C10H8HgI2N2S2 (C2/c) by r2SCAN+rVV10 -> size of the Hg NMR quadrupolar coupling CQ 252 MHz, highest ν_NQR(Hg) 126 MHz
La4InGa (C2/m) by r²SCAN -> size of the Ga NMR quadrupolar coupling CQ 20.5 MHz, highest ν_NQR(Ga) 10.8 MHz
Ba5AuO (C2/c) by r²SCAN -> size of the O NMR quadrupolar coupling CQ 0.192 MHz, highest ν_NQR(O) 0.054 MHz
CaOs2O6 (P-31m) by r²SCAN -> size of the Os NMR quadrupolar coupling CQ 255 MHz, highest ν_NQR(Os) 127 MHz
Sr2IrCu3Ge4 (P-4m2) by r²SCAN -> size of the Ir NMR quadrupolar coupling CQ 120 MHz, highest ν_NQR(Ir) 59.9 MHz
VIrP (Pnma) by r²SCAN -> size of the Ir NMR quadrupolar coupling CQ 112 MHz, highest ν_NQR(Ir) 57.7 MHz
Ti3IrAl2C (Fd-3m) by r²SCAN -> size of the Ir NMR quadrupolar coupling CQ 297 MHz, highest ν_NQR(Ir) 149 MHz
Ba2Rh3IrGe4 (P-4m2) by r²SCAN -> size of the Ir NMR quadrupolar coupling CQ 204 MHz, highest ν_NQR(Ir) 102 MHz
CoAu2Zn5 (I4/mmm) by r²SCAN -> size of the Au NMR quadrupolar coupling CQ 62.4 MHz, highest ν_NQR(Au) 31.2 MHz
MgAuZn2 (I-4m2) by r²SCAN -> size of the Au NMR quadrupolar coupling CQ 62.6 MHz, highest ν_NQR(Au) 31.3 MHz
LiSr3IrO6 (C2/c) by r²SCAN -> size of the Ir NMR quadrupolar coupling CQ 464 MHz, highest ν_NQR(Ir) 234 MHz
Sr2Cu4AuGe3 (P-4m2) by r²SCAN -> size of the Au NMR quadrupolar coupling CQ 255 MHz, highest ν_NQR(Au) 128 MHz
Rb2OsBr4Cl2 (C2/m) by r2SCAN+rVV10 -> size of the Os NMR quadrupolar coupling CQ 479 MHz, highest ν_NQR(Os) 241 MHz
BaAuIn2Si (I4mm) by r²SCAN -> size of the Au NMR quadrupolar coupling CQ 205 MHz, highest ν_NQR(Au) 103 MHz
Ca2Ir2Cu (Immm) by r²SCAN -> size of the Ir NMR quadrupolar coupling CQ 209 MHz, highest ν_NQR(Ir) 106 MHz
SrIr4Si2 (P42/mnm) by r²SCAN -> size of the Ir NMR quadrupolar coupling CQ 275 MHz, highest ν_NQR(Ir) 138 MHz